compound & case & functional & remark & +1/0 CTL referenced to the 4H-SiC VBM [eV] & 0/-1 CTL referenced to the 4H-SiC VBM [eV] \\
\hline
C_Si + F near the 4H-SiC/SiO2 interface (polar faces) & distance from interface 1 3.2 Å, within 4H-SiC, (0001) Si-face in contact with SiO2 & HISS & one site in one model; its depth differs with its charge; the same calculation in HSE06 missed its lab check & 2.00 & 3.16 \\